DFT (r2SCAN) predicts that an In atom (with a share of the trapped electrons; neighbours O at 2.11, 2.18 and 2.23 Å; nearest metal In at 2.80 Å; 3.6 Å from the defect) at interstitial H (charge -1; as a hydroxyl; nearest metals Ga at 2.3 Å, Ga at 2.8 Å, In at 3.3 Å, In at 3.3 Å and In at 3.6 Å) in a-InGaZnO$_{4}$ model prepared by cooling at 270 K/ps (remark: a learned potential made the glass; metals trap two of the electrons, and in HSE06 such forms are almost never as stable as charge +1) has an increase in s-electron count within the atomic sphere relative to the same atom without the defect of 0.17.